Computed values

When Si-N bond scission by aqueous H3PO4 in Si(NH2)2F-NHSiH3 (a model cluster for Si3N4) (explicit solvation by 6 further H2O, 1 mol dm⁻³ etchant, by an associative mechanism) is calculated with ωB97M-V/SMD//B3LYP-D4 (remark: this method missed its lab check), the electronic energy of the reactant complex relative to the separated reactants is -65.2 kJ/mol, the electronic energy of the first transition state relative to the separated reactants (Si-O forms) is -52.6 kJ/mol, the electronic energy of the first intermediate relative to the separated reactants (adduct) is -127.2 kJ/mol, the electronic energy of the second transition state relative to the separated reactants (H transfer) is -115.7 kJ/mol, the electronic energy of the second intermediate relative to the separated reactants (adduct) is -155.4 kJ/mol and the electronic energy of the third transition state relative to the separated reactants (Si-O forms) is -115.7 kJ/mol.
When Si(CH3)3–OH + HF2⁻(aq) (Si–O cleavage, low-k SiCOH cluster model) (3 extra explicit H2O, [etchant] = 1 M, direct route, no adduct) is calculated with ωB97M-V/SMD//B3LYP-D4 (remark: this method missed its lab check), the electronic energy of the reactant complex relative to the separated reactants is -34.1 kJ/mol, the electronic energy of the transition state relative to the separated reactants (Si-F forms, Si-O breaks and H transfer) is 25.4 kJ/mol and the electronic energy of the product complex relative to the separated reactants is -39.7 kJ/mol.
When the reaction in which water breaks the Si-F bond of aqueous SiH3-F (3 additional explicit water molecules, pure water, associative mechanism) is calculated with ωB97M-V/SMD//B3LYP-D4 (remark: this method missed its lab check), the electronic energy of the reactant complex relative to the separated reactants is -12.6 kJ/mol, the electronic energy of the first intermediate relative to the separated reactants (adduct) is -23.2 kJ/mol, the electronic energy of the second transition state relative to the separated reactants (2 H transfers) is 21.4 kJ/mol, the electronic energy of the second intermediate relative to the separated reactants (adduct) is 20.8 kJ/mol, the electronic energy of the third transition state relative to the separated reactants (Si-F breaks and 2 H transfers) is 23.1 kJ/mol and the electronic energy of the product complex relative to the separated reactants is -2.6 kJ/mol.
We ran ωB97M-V/SMD//B3LYP-D4 on the aqueous cleavage of the Si-Si bond of Si(OH)-Si at a corner of a ten-atom cage cut from silicon and capped with H, as on a (111) face (a cluster model of silicon) by HF (3 further explicit waters, etchant at 1 mol/L, associative path) (remark: this method missed its lab check) and found that its electronic energy of the reactant complex relative to the separated reactants is -33.2 kJ/mol, its electronic energy of the first transition state relative to the separated reactants (Si-F forms and 2 H transfers) is 4.9 kJ/mol, its electronic energy of the first intermediate relative to the separated reactants (adduct) is -0.5 kJ/mol, its electronic energy of the second intermediate relative to the separated reactants (with the bond broken and a new group on the center) is 35.0 kJ/mol, its electronic energy of the third transition state relative to the separated reactants (2 H transfers) is 42.6 kJ/mol and its electronic energy of the product complex relative to the separated reactants is -117.8 kJ/mol.
We ran ωB97M-V/SMD//B3LYP-D4 on the wet-etch step in which aqueous OH⁻ breaks the SiF-Si bond at a Si(111)-like corner of the H-capped Si10 cage (explicit solvation by 3 further H2O, 1 mol dm⁻³ etchant, by an associative mechanism) (remark: this method missed its lab check) and found that its electronic energy of the reactant complex relative to the separated reactants is -27.2 kJ/mol, its electronic energy of the first transition state relative to the separated reactants (Si-O forms) is -14.6 kJ/mol, its electronic energy of the first intermediate relative to the separated reactants (adduct) is -93.8 kJ/mol, its electronic energy of the second intermediate relative to the separated reactants (with the bond broken and a new group on the center) is -74.7 kJ/mol, its electronic energy of the third transition state relative to the separated reactants (H transfer) is -44.3 kJ/mol and its electronic energy of the product complex relative to the separated reactants is -154.2 kJ/mol.
We ran ωB97M-V/SMD//B3LYP-D4 on the aqueous oxidation of the Si-As bond of SiH2(OH)-AsH2 (a cluster model of arsenic-doped silicon) by HO2⁻ (reactants plus 3 explicit H2O, etchant conc. 1 M, multistep oxidative route) (remark: this method missed its lab check) and found that its electronic energy of the reactant complex relative to the separated reactants is -64.5 kJ/mol, its electronic energy of the first transition state relative to the separated reactants (Si-O forms) is -35.2 kJ/mol, its electronic energy of the intermediate relative to the separated reactants (adduct) is -67.6 kJ/mol, its electronic energy of the second transition state relative to the separated reactants (As-O forms, Si-As breaks, O-O breaks and H transfer) is -31.3 kJ/mol and its electronic energy of the product complex relative to the separated reactants is -452.7 kJ/mol.
We ran ωB97M-V/SMD//B3LYP-D4 on the aqueous cleavage of the Ga-N bond of [Ga(OH)3-NH2]⁻ (a cluster model of GaN in an alkali) by water (3 further explicit waters, in pure water, hydrolysis) (remark: this method missed its lab check; includes the metal's uptake of water; the metal may hold too few waters) and found that its electronic energy of the reactant complex relative to the separated reactants is -96.6 kJ/mol, its electronic energy of the transition state relative to the separated reactants (Ga-N breaks) is -79.7 kJ/mol and its electronic energy of the product complex relative to the separated reactants is -92.8 kJ/mol.
We ran ωB97M-V/SMD//B3LYP-D4 on the splitting of the Ge–H bond in GeH(GeH3)F–H (a cluster mimicking Ge) on reaction with HF under aqueous conditions (explicit solvation by 3 further H2O, 1 mol dm⁻³ etchant, by an associative mechanism) (remark: this method missed its lab check) and found that its electronic energy of the reactant complex relative to the separated reactants is -24.1 kJ/mol, its electronic energy of the first transition state relative to the separated reactants (Ge-F forms and 2 H transfers) is -11.1 kJ/mol, its electronic energy of the intermediate relative to the separated reactants (adduct) is -10.5 kJ/mol, its electronic energy of the second transition state relative to the separated reactants (Ge-H breaks and H transfer) is 82.7 kJ/mol and its electronic energy of the product complex relative to the separated reactants is -33.9 kJ/mol.
When Si nitride Si-N bond cleavage by F⁻ (Si(NH2)3-NHSi(NH2)3 cluster, water as solvent) (explicit solvation by 3 further H2O, 1 mol dm⁻³ etchant, by an associative mechanism) is calculated with ωB97M-V/SMD//B3LYP-D4 (remark: this method missed its lab check), the electronic energy of the reactant complex relative to the separated reactants is -53.2 kJ/mol, the electronic energy of the first transition state relative to the separated reactants (Si-F forms) is -19.9 kJ/mol, the electronic energy of the first intermediate relative to the separated reactants (adduct) is -44.3 kJ/mol, the electronic energy of the second transition state relative to the separated reactants (H transfer) is -2.5 kJ/mol, the electronic energy of the second intermediate relative to the separated reactants (adduct) is -20.4 kJ/mol and the electronic energy of the third transition state relative to the separated reactants (Si-N breaks) is -3.6 kJ/mol.
We ran ωB97M-V/SMD//B3LYP-D4 on the aqueous cleavage of the Si-N bond of Si(OSiH3)2(OH)-NHSiH3 (a cluster model of silicon oxynitride) by H3PO4 (3 further explicit waters, etchant at 1 mol/L, associative path) (remark: this method missed its lab check) and found that its electronic energy of the reactant complex relative to the separated reactants is -41.1 kJ/mol, its electronic energy of the first transition state relative to the separated reactants (Si-O forms) is -35.7 kJ/mol, its electronic energy of the intermediate relative to the separated reactants (adduct) is -71.3 kJ/mol, its electronic energy of the second transition state relative to the separated reactants (Si-N breaks) is -58.0 kJ/mol and its electronic energy of the product complex relative to the separated reactants is -110.9 kJ/mol.
We ran ωB97M-V/SMD//B3LYP-D4 on Ga(OH)2(H2O)–PH2 + H2O (aqueous Ga–P cleavage, GaP cluster model) (1 further explicit water, in pure water, hydrolysis) (remark: this method missed its lab check; includes the metal's uptake of water; the metal may hold too few waters) and found that its electronic energy of the reactant complex relative to the separated reactants is -45.7 kJ/mol, its electronic energy of the first transition state relative to the separated reactants (3 H transfers) is 38.2 kJ/mol, its electronic energy of the intermediate relative to the separated reactants (with the bond whole and no new group other than water on the metal) is -19.2 kJ/mol, its electronic energy of the second transition state relative to the separated reactants (Ga-O forms and Ga-P breaks) is 14.0 kJ/mol and its electronic energy of the product complex relative to the separated reactants is -30.7 kJ/mol.
We ran ωB97M-V/SMD//B3LYP-D4 on the aqueous oxidation of the Si-H bond of SiHF2-H by peracetic acid (3 further explicit waters, etchant at 1 mol/L, multistep oxidation) (remark: this method missed its lab check) and found that its electronic energy of the reactant complex relative to the separated reactants is -19.9 kJ/mol, its electronic energy of the first transition state relative to the separated reactants (Si-O forms and H transfer) is -16.6 kJ/mol, its electronic energy of the intermediate relative to the separated reactants (adduct) is -29.1 kJ/mol, its electronic energy of the second transition state relative to the separated reactants (H-O forms, Si-H breaks, O-O breaks and H transfer) is 25.9 kJ/mol and its electronic energy of the product complex relative to the separated reactants is -499.2 kJ/mol.
We ran ωB97M-V/SMD//B3LYP-D4 on the reaction in water in which peracetic acid oxidizes the Si–Si bond of Si(SiH3)2F–SiH3 (a molecular model of silicon) (reactants plus 3 explicit H2O, etchant conc. 1 M, multistep oxidative route) (remark: this method missed its lab check) and found that its electronic energy of the reactant complex relative to the separated reactants is -35.8 kJ/mol, its electronic energy of the first transition state relative to the separated reactants (Si-O forms and 2 H transfers) is -11.6 kJ/mol, its electronic energy of the intermediate relative to the separated reactants (adduct) is -13.9 kJ/mol, its electronic energy of the second transition state relative to the separated reactants (Si-O forms, Si-Si breaks, O-O breaks and 2 H transfers) is 24.6 kJ/mol and its electronic energy of the product complex relative to the separated reactants is -566.8 kJ/mol.
We ran ωB97M-V/SMD//B3LYP-D4 on the aqueous cleavage of the B-N bond of B(OH)2-NHB(NH2)2 (a cluster model of boron nitride) by water (3 additional explicit water molecules, pure water, associative mechanism) (remark: this method missed its lab check) and found that its electronic energy of the reactant complex relative to the separated reactants is -37.7 kJ/mol, its electronic energy of the first transition state relative to the separated reactants (B-O forms) is 5.9 kJ/mol, its electronic energy of the first intermediate relative to the separated reactants (adduct) is 3.5 kJ/mol, its electronic energy of the second transition state relative to the separated reactants (3 H transfers) is 45.7 kJ/mol, its electronic energy of the second intermediate relative to the separated reactants (adduct) is -44.6 kJ/mol and its electronic energy of the third transition state relative to the separated reactants (B-N breaks) is -31.3 kJ/mol.
When the aqueous GeH(GeH3)2–H + H2O reaction (Ge–H cleavage, germanium cluster model) (no further explicit waters, etchant at 1 mol/L, direct path with no adduct) is calculated with ωB97M-V/SMD//B3LYP-D4 (remark: this method missed its lab check), the electronic energy of the reactant complex relative to the separated reactants is -11.3 kJ/mol, the electronic energy of the transition state relative to the separated reactants (Ge-O forms, Ge-H breaks and H transfer) is 192.9 kJ/mol and the electronic energy of the product complex relative to the separated reactants is 12.6 kJ/mol.
We ran ωB97M-V/SMD//B3LYP-D4 on H3PO4-induced Si–O scission of Si(NH2)2(OH)-OSiH3 (SiON cluster model) in water (explicit solvation by 3 further H2O, 1 mol dm⁻³ etchant, by an associative mechanism) (remark: this method missed its lab check) and found that its electronic energy of the reactant complex relative to the separated reactants is -82.2 kJ/mol, its electronic energy of the first transition state relative to the separated reactants (Si-O forms and 3 H transfers) is -68.0 kJ/mol, its electronic energy of the first intermediate relative to the separated reactants (adduct) is -116.7 kJ/mol, its electronic energy of the second transition state relative to the separated reactants (2 H transfers) is -84.9 kJ/mol, its electronic energy of the second intermediate relative to the separated reactants (adduct) is -146.9 kJ/mol and its electronic energy of the third transition state relative to the separated reactants (Si-O forms) is -119.8 kJ/mol.
We ran ωB97M-V/SMD//B3LYP-D4 on the aqueous cleavage of the Si-O bond of Si(OSiH3)2(SiH3)-OSiH3 (a cluster model of silicon's native oxide) by water (3 additional explicit water molecules, pure water, associative mechanism) (remark: this method missed its lab check) and found that its electronic energy of the reactant complex relative to the separated reactants is -25.9 kJ/mol, its electronic energy of the first transition state relative to the separated reactants (Si-O forms and 2 H transfers) is 30.7 kJ/mol, its electronic energy of the intermediate relative to the separated reactants (adduct) is 17.7 kJ/mol, its electronic energy of the second transition state relative to the separated reactants (Si-O breaks and H transfer) is 20.1 kJ/mol and its electronic energy of the product complex relative to the separated reactants is -21.1 kJ/mol.
We ran ωB97M-V/SMD//B3LYP-D4 on H2SO4-assisted hydrolysis of the Si–O bond in Si(OSiH3)2(CH3)-OSiH3 (a low-k organosilicate cluster model) in aqueous solution (with 3 extra water molecules treated explicitly, 1 mol L⁻¹ preassembled etchant, via an associative pathway) (remark: this method missed its lab check) and found that its electronic energy of the reactant complex relative to the separated reactants is -39.6 kJ/mol, its electronic energy of the first transition state relative to the separated reactants (Si-O forms and 2 H transfers) is 19.0 kJ/mol, its electronic energy of the intermediate relative to the separated reactants (adduct) is 15.2 kJ/mol, its electronic energy of the second transition state relative to the separated reactants (Si-O breaks and H transfer) is 19.2 kJ/mol and its electronic energy of the product complex relative to the separated reactants is -26.0 kJ/mol.
We ran ωB97M-V/SMD//B3LYP-D4 on the reaction in which solvent water hydrolyzes the Ge–N bond of a Ge(OH)3-NH2 cluster mimicking an oxidized germanium nitride surface (3 additional explicit water molecules, pure water, associative mechanism) (remark: this method missed its lab check) and found that its electronic energy of the reactant complex relative to the separated reactants is -45.7 kJ/mol, its electronic energy of the first transition state relative to the separated reactants (Ge-O forms and 2 H transfers) is -8.3 kJ/mol, its electronic energy of the intermediate relative to the separated reactants (adduct) is -80.7 kJ/mol, its electronic energy of the second transition state relative to the separated reactants (Ge-N breaks) is -45.9 kJ/mol and its electronic energy of the product complex relative to the separated reactants is -61.6 kJ/mol.
When the aqueous oxidation of the Si-H bond of Si(SiH3)F2-H (a cluster model of silicon) by HO2⁻ (3 further explicit waters, etchant at 1 mol/L, multistep oxidation) is calculated with ωB97M-V/SMD//B3LYP-D4 (remark: this method missed its lab check), the electronic energy of the reactant complex relative to the separated reactants is -36.6 kJ/mol, the electronic energy of the intermediate relative to the separated reactants (adduct) is -114.8 kJ/mol and the electronic energy of the product complex relative to the separated reactants is -575.6 kJ/mol.
When Si(CH3)2F–OSiH3 + OH⁻(aq) (Si–O cleavage, low-k SiCOH cluster model) (explicit solvation by 3 further H2O, 1 mol dm⁻³ etchant, by an associative mechanism) is calculated with ωB97M-V/SMD//B3LYP-D4 (remark: this method missed its lab check), the electronic energy of the reactant complex relative to the separated reactants is -24.0 kJ/mol, the electronic energy of the first transition state relative to the separated reactants (Si-O forms) is -17.2 kJ/mol, the electronic energy of the intermediate relative to the separated reactants (adduct) is -62.0 kJ/mol, the electronic energy of the second transition state relative to the separated reactants (Si-O breaks) is -49.3 kJ/mol and the electronic energy of the product complex relative to the separated reactants is -69.9 kJ/mol.
When the aqueous cleavage of the Zr-O bond of Zr(OH)3-OSi(OH)3 (a cluster model of a silicate of Zr) by water (3 extra explicit H2O, pure water, hydrolysis reaction) is calculated with ωB97M-V/SMD//B3LYP-D4 (remark: this method missed its lab check; includes the metal's uptake of water; the metal may hold too few waters; forms with a further bridge, which can be much lower, were left out), the electronic energy of the reactant complex relative to the separated reactants is -110.4 kJ/mol, the electronic energy of the transition state relative to the separated reactants (Zr-O breaks) is -57.7 kJ/mol and the electronic energy of the product complex relative to the separated reactants is -84.2 kJ/mol.
We ran ωB97M-V/SMD//B3LYP-D4 on aqueous Si–Ge scission in a SiH2(GeH3)-GeH3 cluster used to model SiGe (H2O as the attacking species, ethylenediamine as the promoter) (explicit solvation by 3 further H2O, 1 mol dm⁻³ etchant, by an associative mechanism) (remark: this method missed its lab check) and found that its electronic energy of the reactant complex relative to the separated reactants is -28.9 kJ/mol, its electronic energy of the first transition state relative to the separated reactants (Si-O forms) is 12.8 kJ/mol, its electronic energy of the first intermediate relative to the separated reactants (adduct) is -12.8 kJ/mol, its electronic energy of the second intermediate relative to the separated reactants (with the bond broken and a new group on the center) is -18.7 kJ/mol, its electronic energy of the third transition state relative to the separated reactants (H transfer) is 3.6 kJ/mol and its electronic energy of the product complex relative to the separated reactants is -84.9 kJ/mol.
When the Ge–Si oxidation reaction between HO2⁻ and the Ge(SiH3)2(OH)–SiH3 molecular cluster model of SiGe in aqueous solution (reactants plus 3 explicit H2O, etchant conc. 1 M, multistep oxidative route) is calculated with ωB97M-V/SMD//B3LYP-D4 (remark: this method missed its lab check), the electronic energy of the reactant complex relative to the separated reactants is -45.0 kJ/mol, the electronic energy of the first transition state relative to the separated reactants (Si-O forms) is -33.9 kJ/mol, the electronic energy of the first intermediate relative to the separated reactants (with the bond whole) is -60.5 kJ/mol, the electronic energy of the second transition state relative to the separated reactants (Ge-Si breaks) is -43.9 kJ/mol, the electronic energy of the second intermediate relative to the separated reactants (with the bond broken and nothing in its place) is -73.4 kJ/mol and the electronic energy of the third transition state relative to the separated reactants (Ge-O forms and O-O breaks) is -31.5 kJ/mol.
When the aqueous cleavage of the Si-Si bond of Si(OH)3-SiH3 (a cluster model of silicon) by OH⁻ with N(CH3)4⁺ (3 further explicit waters, etchant at 1 mol/L, its parts already together, associative path) is calculated with ωB97M-V/SMD//B3LYP-D4 (remark: this method missed its lab check), the electronic energy of the reactant complex relative to the separated reactants is -88.5 kJ/mol, the electronic energy of the first transition state relative to the separated reactants (Si-O forms) is -46.0 kJ/mol, the electronic energy of the first intermediate relative to the separated reactants (adduct) is -72.4 kJ/mol, the electronic energy of the second transition state relative to the separated reactants (Si-Si breaks) is -66.1 kJ/mol, the electronic energy of the second intermediate relative to the separated reactants (with the bond broken and a new group on the center) is -99.1 kJ/mol and the electronic energy of the third transition state relative to the separated reactants (H transfer) is -82.9 kJ/mol.
When the aqueous cleavage of the Si-O bond of Si(OH)2F-OSiH3 (a cluster model of SiO2) by NH2O⁻ (3 further explicit waters, etchant at 1 mol/L, associative path) is calculated with ωB97M-V/SMD//B3LYP-D4 (remark: this method missed its lab check), the electronic energy of the reactant complex relative to the separated reactants is -109.5 kJ/mol, the electronic energy of the first transition state relative to the separated reactants (Si-O forms) is -82.0 kJ/mol, the electronic energy of the intermediate relative to the separated reactants (adduct) is -113.0 kJ/mol, the electronic energy of the second transition state relative to the separated reactants (Si-O breaks) is -50.5 kJ/mol and the electronic energy of the product complex relative to the separated reactants is -86.9 kJ/mol.
We ran ωB97M-V/SMD//B3LYP-D4 on the reaction of HCl with GeCl2(OH)–OGeH3 (model compound for GeO2) that cleaves the Ge–O linkage in aqueous solution (with 3 extra water molecules treated explicitly, 1 mol L⁻¹ preassembled etchant, via an associative pathway) (remark: this method missed its lab check) and found that its electronic energy of the reactant complex relative to the separated reactants is -45.6 kJ/mol, its electronic energy of the first transition state relative to the separated reactants (Ge-Cl forms) is -37.2 kJ/mol, its electronic energy of the first intermediate relative to the separated reactants (adduct) is -38.3 kJ/mol, its electronic energy of the second transition state relative to the separated reactants (H transfer) is -22.3 kJ/mol, its electronic energy of the second intermediate relative to the separated reactants (adduct) is -31.7 kJ/mol and its electronic energy of the third transition state relative to the separated reactants (Ge-O breaks) is -18.6 kJ/mol.
When F⁻-induced scission of the Ge-H bond of GeH2(GeH3)-H (a Ge model cluster) in water (3 extra explicit H2O, [etchant] = 1 M, direct route, no adduct) is calculated with ωB97M-V/SMD//B3LYP-D4 (remark: this method missed its lab check), the electronic energy of the reactant complex relative to the separated reactants is -20.7 kJ/mol, the electronic energy of the transition state relative to the separated reactants (Ge-F forms, Ge-H breaks and H transfer) is 122.9 kJ/mol and the electronic energy of the product complex relative to the separated reactants is 14.9 kJ/mol.
We ran ωB97M-V/SMD//B3LYP-D4 on the aqueous cleavage of the Si-H bond of Si(OH)3-H by HF (3 further explicit waters, etchant at 1 mol/L, associative path) (remark: this method missed its lab check) and found that its electronic energy of the reactant complex relative to the separated reactants is -35.3 kJ/mol, its electronic energy of the first transition state relative to the separated reactants (Si-F forms and 2 H transfers) is -3.7 kJ/mol, its electronic energy of the intermediate relative to the separated reactants (adduct) is -21.8 kJ/mol, its electronic energy of the second transition state relative to the separated reactants (Si-H breaks and H transfer) is 16.9 kJ/mol and its electronic energy of the product complex relative to the separated reactants is -121.1 kJ/mol.
When the aqueous cleavage of the Hf-O bond of Hf(OH)3-OZr(OH)3 (a cluster model of doped or mixed HfO2) by HF with H3O⁺ (3 further explicit waters, etchant at 1 mol/L, its parts already together, a path on which the metal first binds the new group) is calculated with ωB97M-V/SMD//B3LYP-D4 (remark: this method missed its lab check; includes the metal's uptake of water; the metal may hold too few waters; forms with a further bridge, which can be much lower, were left out), the electronic energy of the reactant complex relative to the separated reactants is -203.8 kJ/mol, the electronic energy of the first transition state relative to the separated reactants (Hf-F forms) is -203.9 kJ/mol, the electronic energy of the first intermediate relative to the separated reactants (with the bond whole and a new group other than water on the metal) is -269.7 kJ/mol, the electronic energy of the second transition state relative to the separated reactants (2 H transfers) is -198.2 kJ/mol, the electronic energy of the second intermediate relative to the separated reactants (with the bond whole and a new group other than water on the metal) is -276.9 kJ/mol and the electronic energy of the third transition state relative to the separated reactants (Hf-O breaks) is -215.1 kJ/mol.
We ran ωB97M-V/SMD//B3LYP-D4 on the aqueous cleavage of the Si-O bond of Si(CH2NH2)(OH)2-OSiH3 (a cluster model of a low-k film or a silane's monolayer) by HF (explicit solvation by 3 further H2O, 1 mol dm⁻³ etchant, by an associative mechanism) (remark: this method missed its lab check) and found that its electronic energy of the reactant complex relative to the separated reactants is -107.9 kJ/mol, its electronic energy of the first transition state relative to the separated reactants (Si-F forms) is -88.4 kJ/mol, its electronic energy of the intermediate relative to the separated reactants (adduct) is -114.3 kJ/mol, its electronic energy of the second transition state relative to the separated reactants (Si-O breaks) is -69.2 kJ/mol and its electronic energy of the product complex relative to the separated reactants is -81.9 kJ/mol.
When the aqueous cleavage of the Si-Si bond of SiH2-SiH2 in the ring SiH2(SiH2)4 (a cluster model of amorphous silicon) by HF2⁻ (3 further explicit waters, etchant at 1 mol/L, associative path) is calculated with ωB97M-V/SMD//B3LYP-D4 (remark: this method missed its lab check), the electronic energy of the reactant complex relative to the separated reactants is -28.6 kJ/mol, the electronic energy of the first transition state relative to the separated reactants (Si-F forms and 2 H transfers) is 6.3 kJ/mol, the electronic energy of the first intermediate relative to the separated reactants (adduct) is -8.7 kJ/mol, the electronic energy of the second intermediate relative to the separated reactants (with the bond broken and a new group on the center) is 21.8 kJ/mol and the electronic energy of the product complex relative to the separated reactants is -131.9 kJ/mol.